Mo(321) surface step *Mo(acac)2 + *H → *Mo(acac) + *Hacac, Hacac: acetylacetone (enol), acac: acetylacetonate / harmonic transition-state theory on r²SCAN+rVV10//rev-vdW-DF2 (remark: the same calculation in rev-vdW-DF2 missed its lab check on barriers; a much lower path may exist; DFT didn't follow the whole path) / log10 of the forward rate constant in s⁻¹ at 200 °C, per site at unit coverages: -13.5 / log10 of the forward rate constant in s⁻¹ at 300 °C, per site at unit coverages: -8.5 / log10 of the forward rate constant in s⁻¹ at 400 °C, per site at unit coverages: -5.0 / log10 of the reverse rate coefficient in s⁻¹ per surface site at 300 °C, for unit coverages of the reacting species: -4.5